Computed values

* MgCdS2 (space group Pmc21), (010) surface, 21.1 Å film: LDA (VWN) (remark: doubtful: it includes the strain energy of another functional's geometry) surface energy σ 0.50 J/m2
* Sr<sub>2</sub>Ni<sub>4</sub>Ga<sub>3</sub>Sn (space group C222, #21), Cu-on-Ni substitution (CuNi) (site 2 of 3), 1/12 substitution: r²SCAN+rVV10 substitutional energy 0.20 eV
* Hf3NbCN2 (space group Imm2): MACE-MPA-0 (machine-learned potential) polycrystalline shear modulus in the Voigt-Reuss-Hill approximation 127.4 GPa, VRH-averaged elastic modulus E 324.1 GPa, Poisson's ratio ν<sub>H</sub> in the Hill approximation 0.272, v<sub>L</sub> (polycrystal) 5.812 km/s, S-wave velocity of the polycrystalline material 3.253 km/s, θ<sub>D</sub> from the mean sound velocity 456.5 K
* PtAu<sub>3</sub> (space group Pmmm, #47): r²SCAN+SOC average DOS within approximately ±0.2 eV of the Fermi level 0.379 states/eV per atom, Fermi velocity averaged over the Fermi surface 7.455 10⁵ m/s
* Pt<sub>3</sub>S<sub>2</sub>Se<sub>2</sub>Te<sub>2</sub> (space group Cm, #8), (0 1 0)-oriented surface, 3.8 Å thick: PBEsol mean NN distance 2.363 Å, distance between the top and bottom atomic planes of the slab 5.244 Å, minimum nearest-neighbour distance 2.285 Å
* Zr<sub>4</sub>Sn<sub>2</sub>CN (space group P-3m1, #164), (11-20)-oriented surface, 6.6 Å thick: r²SCAN+rVV10+SOC average DOS within approximately ±0.2 eV of the Fermi level 0.596 states/eV per atom
* VP2O7 (space group P1), neutral O vacancy (site 2 of 4), 40-atom cell, from the pure elements: r²SCAN+D3(BJ)-ATM (remark: doubtful: it includes the strain energy of another functional's geometry) formation energy E<sub>f</sub> 4.32 eV
* Pt5SSe8Te (space group P3m1), neutral Se vacancy (site 8 of 8), 45-atom cell, from the pure elements: rVV10 formation energy E<sub>f</sub> 1.41 eV
* Au2GeBi2 (space group P-1): LDA average DOS within approximately ±0.2 eV of the Fermi level 0.407 states/eV per atom
* Ta<sub>4</sub>NbTe<sub>4</sub> (space group I4/m, #87): HSE06 calculated E<sub>gap</sub> 0.00 eV
* Rb<sub>2</sub>NiCl<sub>5</sub> (space group I4mm, #107), (1 0 0)-oriented surface, 14.1 Å thick: r²SCAN+rVV10 maximum spin magnetic moment on a single atom 0.865 Bohr magnetons
* ScNi2Sb (space group P63/mmc), (10-10) surface, 10.9 Å film: EV93 calculated E<sub>gap</sub> 0.00 eV